First-principles data

compound; space group; system; method; remark; energy to exchange two nearby atoms [eV]
B2Mo2Ta; P4/mbm, tetragonal; one molybdenum and one tantalum atom with their lattice sites swapped, charge: 0; DFT (r2SCAN); -; -0.13
NbSn2; Fddd; Nb and Sn on each other's sites, charge: 0; DFT (r2SCAN); -; 2.26
La8PTe4S3; R-3m; La and Te on each other's sites, charge: 0; r2SCAN+rVV10; ends as another defect, in which an exchanged atom lies far from the site that it was given; 6.48
TmAlB4; Pbam; Al and B on each other's sites, charge: 0; DFT (r2SCAN); -; 3.71
YNiAl4Ge2; R-3m; Al and Ge on each other's sites, charge: 0; DFT (r2SCAN); -; 1.86
Cr3NPd; P-4m2, tetragonal; one chromium and one palladium atom with their lattice sites swapped, charge: 0; DFT (r2SCAN); -; 2.18
Zn2SnO4; P4122; Sn and Zn on each other's sites, charge: 0; DFT (r2SCAN); -; 0.85
FeSi-type RuSi; P213; Ru and Si on each other's sites, charge: 0; DFT (r2SCAN); -; 2.69
P12Ru19Tb5; P-62m, hexagonal; one ruthenium and one terbium atom with their lattice sites swapped, charge: 0; DFT (r2SCAN); -; 3.13
Al9Rh2; P2_1/c, monoclinic; one aluminum and one rhodium atom with their lattice sites swapped, charge: 0; DFT (r2SCAN); -; 2.17
GdPPt; P-6m2, hexagonal; one gadolinium and one platinum atom with their lattice sites swapped, charge: 0; DFT (r2SCAN); ends as another defect, in which an exchanged atom lies far from the site that it was given; 6.79
graţianite (Bi2MnS4); -; one bismuth and one manganese atom with their lattice sites swapped, charge: 0; DFT (r2SCAN); -; 0.43
Mn5N4O; Immm, orthorhombic; one nitrogen and one oxygen atom with their lattice sites swapped, charge: 0; DFT (r2SCAN); -; -0.05
Ta2Cr2C3; C2/m; Cr and Ta on each other's sites, charge: 0; DFT (r2SCAN); -; 1.22
Co6Nb7; R-3m, rhombohedral; one cobalt and one niobium atom with their lattice sites swapped, charge: 0; DFT (r2SCAN); -; 0.62
Be2MgSe3; Cc, monoclinic; one beryllium and one magnesium atom with their lattice sites swapped, charge: 0; DFT (r2SCAN); -; 0.07